DFT results

LAK on r²SCAN geometries predicts that an H on metal at an O vacancy holding two H (charge 0) in underdense amorphous InGaZnO4 of density 5.24 g/cm³ (remark: such values missed their lab check, which had only other elements; a learned potential made the glass; some sites include a lasting rearrangement of the glass) has a mean abs(C_Q) for ²H over 16 sites of 0.068 MHz, a minimum magnitude of the ²H quadrupolar coupling constant C_Q over 16 sites of 0.034 MHz, a ²H C_Q magnitude (max. of 16 sites) of 0.088 MHz and a ²H C_Q magnitude std. dev. (1σ, 16 sites) of 0.015 MHz.
HSE06 on r²SCAN geometries gives an H on metal at an O vacancy holding one H (charge -1; with two electrons trapped on metals) in amorphous In-Zn-O with In:Zn = 1:5 (remark: such values missed their lab check, which had only other elements; a learned potential made the glass; most sites may ionize in a larger cell; most sites are probably less stable than at charge +1) a mean abs(C_Q) for ²H over 5 sites of 0.058 MHz, a minimum magnitude of the ²H quadrupolar coupling constant C_Q over 5 sites of 0.038 MHz, a ²H C_Q magnitude (max. of 5 sites) of 0.071 MHz and a ²H C_Q magnitude std. dev. (1σ, 5 sites) of 0.013 MHz.
HSE06 on r²SCAN geometries predicts that an H on metal at an O vacancy holding two H (charge +2) in amorphous In-Ga-Zn oxide (In:Ga:Zn = 5:1:6) (remark: such values missed their lab check, which had only other elements; a learned potential made the glass; some sites include a lasting rearrangement of the glass) has a mean abs(C_Q) for ²H over 4 sites of 0.067 MHz, a minimum magnitude of the ²H quadrupolar coupling constant C_Q over 4 sites of 0.054 MHz, a ²H C_Q magnitude (max. of 4 sites) of 0.088 MHz and a ²H C_Q magnitude std. dev. (1σ, 4 sites) of 0.016 MHz.
r²SCAN predicts that a hydroxyl's H at an O vacancy holding two H (charge +2) in amorphous In-Ga-O with In:Ga = 1:1 (remark: such values missed their lab check, which had only other elements; a learned potential made the glass; some sites aren't minima in HSE06) has a mean abs(C_Q) for ²H over 4 sites of 0.243 MHz, a minimum magnitude of the ²H quadrupolar coupling constant C_Q over 4 sites of 0.190 MHz, a ²H C_Q magnitude (max. of 4 sites) of 0.283 MHz and a ²H C_Q magnitude std. dev. (1σ, 4 sites) of 0.039 MHz.
LAK on r²SCAN geometries gives an H on metal at an O vacancy holding one H (charge -1; with two electrons trapped on metals) in amorphous Ga-Zn-O with Ga:Zn = 1:5 (remark: such values missed their lab check, which had only other elements; a learned potential made the glass; some sites may ionize in a larger cell; most sites are probably less stable than at charge +1) a mean abs(C_Q) for ²H over 6 sites of 0.059 MHz, a minimum magnitude of the ²H quadrupolar coupling constant C_Q over 6 sites of 0.039 MHz, a ²H C_Q magnitude (max. of 6 sites) of 0.099 MHz and a ²H C_Q magnitude std. dev. (1σ, 6 sites) of 0.023 MHz.
r²SCAN gives an H on metal at an O vacancy holding one H (charge +1) in amorphous In-Ga-O with In:Ga = 3:1 (remark: such values missed their lab check, which had only other elements; a learned potential made the glass; some sites include a lasting rearrangement of the glass) a mean abs(C_Q) for ²H over 12 sites of 0.053 MHz, a minimum magnitude of the ²H quadrupolar coupling constant C_Q over 12 sites of 0.026 MHz, a ²H C_Q magnitude (max. of 12 sites) of 0.073 MHz, a ²H C_Q magnitude std. dev. (1σ, 12 sites) of 0.018 MHz, a size of the quadrupole coupling C_Q of ²H (mean over the 3 sites where it's bonded to 3 In) of 0.030 MHz and a size of the quadrupole coupling C_Q of ²H (mean over the 5 sites where it's bonded to 1 In and 1 Ga) of 0.062 MHz.
r²SCAN predicts that an H on metal at interstitial H (charge -1) in amorphous In-Zn-O with In:Zn = 1:3 (remark: such values missed their lab check, which had only other elements; a learned potential made the glass; some sites include a lasting rearrangement of the glass; most sites probably have a lower form) has a mean abs(C_Q) for ²H over 16 sites of 0.051 MHz, a minimum magnitude of the ²H quadrupolar coupling constant C_Q over 16 sites of 0.026 MHz, a ²H C_Q magnitude (max. of 16 sites) of 0.074 MHz and a ²H C_Q magnitude std. dev. (1σ, 16 sites) of 0.013 MHz.
LAK on r²SCAN geometries gives a hydroxyl's H at interstitial H (charge +1) in amorphous In2O3 (remark: such values missed their lab check, which had only other elements; a learned potential made the glass; some sites aren't minima in HSE06; some sites include a lasting rearrangement of the glass) a mean abs(C_Q) for ²H over 16 sites of 0.237 MHz, a minimum magnitude of the ²H quadrupolar coupling constant C_Q over 16 sites of 0.101 MHz, a ²H C_Q magnitude (max. of 16 sites) of 0.299 MHz, a ²H C_Q magnitude std. dev. (1σ, 16 sites) of 0.051 MHz, a size of the quadrupole coupling C_Q of ²H (mean over the 4 sites where its O is bonded to 2 In) of 0.233 MHz and a size of the quadrupole coupling C_Q of ²H (mean over the 11 sites where its O is bonded to 3 In) of 0.236 MHz.